Computed values

- Pb$_3$Ge$_2$SeTe$_4$ (R3m, No. 160): DFT-PBEsol enthalpy of formation -0.28 eV atom⁻¹
- Pb$_2$ScNbO$_6$ (P4/mmm, No. 123): DFT-r2SCAN enthalpy of formation -2.48 eV atom⁻¹
- Mg$_5$AsP$_7$ (Cm, No. 8): PET-OMat-S (machine-learned potential) enthalpy of formation -0.38 eV atom⁻¹
- TiOsIrAl (F$\bar{4}$3m, No. 216): vdW-DF enthalpy of formation -0.90 eV atom⁻¹
- Hf$_4$RhCd (P4/mmm, No. 123): DFT-PBEsol enthalpy of formation -0.36 eV atom⁻¹
- ZnCdSn$_2$P$_3$As (P1, No. 1): MACE-MPA-0 (machine-learned potential) enthalpy of formation -0.15 eV atom⁻¹
- RbK2I3 (P-3m1): mBEEF enthalpy of formation -1.80 eV atom⁻¹
- BaRh$_2$GaAs (I4mm, No. 107): DFT-HSE06 enthalpy of formation -0.96 eV atom⁻¹
- K$_3$In$_2$Br$_5$ (I4/mmm, No. 139): DFT-PBEsol enthalpy of formation -1.39 eV atom⁻¹
- MgSnF$_6$ (Fm$\bar{3}$m, No. 225): mBEEF enthalpy of formation -3.14 eV atom⁻¹
- TiNiGe (Pnma): rSCAN (remark: doubtful: it includes the strain energy of another functional's geometry) enthalpy of formation -0.71 eV atom⁻¹
- Ga$_3$AlSb$_3$N (Pmm2, No. 25): DFT (LDA) (remark: doubtful: it includes the strain energy of another functional's geometry) enthalpy of formation -0.13 eV atom⁻¹
- TiCu$_3$ (P4/mmm, No. 123): DFT-PBEsol enthalpy of formation -0.03 eV atom⁻¹
- K$_3$BP$_2$ (C2/c, No. 15): MACE-MPA-0 (machine-learned potential) enthalpy of formation -0.42 eV atom⁻¹
- Sb$_2$OSTe (C2/m, No. 12): rVV10 enthalpy of formation -0.61 eV atom⁻¹
- SnPb$_3$O$_6$ (R3, No. 146): DFT-r2SCAN enthalpy of formation -1.08 eV atom⁻¹
- Cd$_3$ZnSe$_2$Te$_2$ (Amm2, No. 38): DFT-PBEsol enthalpy of formation -0.46 eV atom⁻¹
- ZnGa$_2$Se$_3$S (Cm, No. 8): SCAN+rVV10 (remark: doubtful: it includes the strain energy of another functional's geometry) enthalpy of formation -0.72 eV atom⁻¹
- Cu$_4$In$_3$GaO$_8$ (P$\bar{3}$m1, No. 164): DFT-PBEsol enthalpy of formation -1.17 eV atom⁻¹
- CsSnTeS$_2$ (P1, No. 1): MS-B86bl enthalpy of formation -0.62 eV atom⁻¹
- NbPt$_2$ (Immm, No. 71): DFT (LDA) (remark: doubtful: it includes the strain energy of another functional's geometry) enthalpy of formation -0.72 eV atom⁻¹
- NbNi3Al4 (Pm): MACE-MPA-0 (machine-learned potential) enthalpy of formation -0.45 eV atom⁻¹
- beta-Ta$_2$H: DFT-HSE06 enthalpy of formation -0.24 eV atom⁻¹; vs observed: Ta2H (phase not stated): formation enthalpy -0.113 eV/atom (single crystal, 298 K)
- SrThF6 (Fm-3m): PET-MAD-S 1.6 (machine-learned potential) enthalpy of formation -4.32 eV atom⁻¹